Computed values

| crystal | symmetry | system | method | result |
|---|---|---|---|---|
| Ti6Co7 (10-11) | No. 166 | 4.0-Å-thick slab | DFT-PBEsol | work function 3.90 eV |
| Cs2LiSb | Cmcm | (010) surface, 13.1 Å film | PET-OMat-S (machine-learned potential) | surface energy 0.32 J/m2 |
| YbCuSb2 | P4/nmm | (101) surface, 11.7 Å film | HISS | work function 4.95 eV |
| Fe2Ir3Zn | P4/mmm | (110) surface, 7.6 Å film | DFT (r2SCAN) | net magnetic moment 1.22 μB/atom |
| ScHfIrCo (110) | No. 216 | 6.7-Å-thick slab | hybrid DFT (HSE06) | computed band gap 0.00 eV |
| SrY2F8 | No. 5 | Cl-on-F substitution (Cl_F) (site 3 of 4), 1 in every 24 substituted | M08-SO | computed widest gap near the Fermi level 10.49 eV; computed gap between filled and empty levels 10.49 eV |
| stannite Cu2HgGeS4 | I-42m | Ti substituting for Hg, 1 in 5 | DFT (r2SCAN) | lattice constant a 5.484 Å; lattice constant c 10.52 Å; mean distance from the doped site to its 4 nearest neighbours 2.348 Å; change in volume per atom -0.610 % |
| Ca5Ag | P4/mmm | - | DFT-PBEsol | volume 34.7 Å³/atom |